First-principles data

Q: What does r²SCAN give for the (100) face of orthorhombic Pd3In2As (palladium indium arsenide) (space group #36) (11.6-Å-thick slab) (remark: doubtful: the cells may differ in a second way, such as a distortion that only some of them made, so their differences needn't come from the stated change)?
A: The work function is 4.3 eV.

Task: estimate the r²SCAN+D3(BJ) result for the Re_Mg defect in wurtzite magnesium telluride (space group #186) (1 in every 24 substituted) (remark: doubtful: it includes the strain energy of another functional's geometry).
Answer: substitution energy 5.6 eV

Q: What does r²SCAN+D3(BJ) give for monoclinic In3Si3PTe8 (space group #12) (pair in the far arrangement)?
A: The pairwise interaction energy ΔE_int (positive = repulsive) is -0.110 eV.

Q: What does SevenNet-l3i5 (machine-learned potential) give for tetragonal Ti4FeZn intermetallic (space group #123)?
A: The formation energy per atom is -0.2 eV/atom.

Task: estimate the GGA-PBEsol result for a thin (010)-oriented layer of Hf4O (hafnium oxide) (roughly 14 angstroms thick).
Answer: cell length a 6.372 Å, length of lattice vector b 10.07 Å, mean NN distance 2.211 Å and height difference Δz between the highest and lowest atoms 12.64 Å

Task: estimate the rVV10 result for Bi substituting for Pt in Sn3PtS3Se5 (space group P3m1) (1 in 4).
Answer: substitution energy 0.8 eV

Q: What does DD-RSH-CAM give for the Zn_Ge defect in monoclinic yttrium oxyorthogermanate (space group #15) (1 in every 4 substituted)?
A: The computed E_gap (HOMO-LUMO) is 3.890 eV, the net μ_spin per cell is 2 Bohr magnetons and the highest spin magnetic moment among all atomic sites is 0.749 Bohr magnetons.

Task: estimate the PET-OMAD-S (machine-learned potential) result for rhombohedral CdIn4As4Se (space group #160).
Answer: polycrystalline shear modulus in the Voigt-Reuss-Hill approximation 23.56 GPa, Hill-averaged Young's modulus 61.59 GPa, elastic tensor component C11 90.57 GPa, elastic tensor component C12 36.91 GPa, elastic tensor component C13 31.80 GPa and elastic tensor component C33 96.64 GPa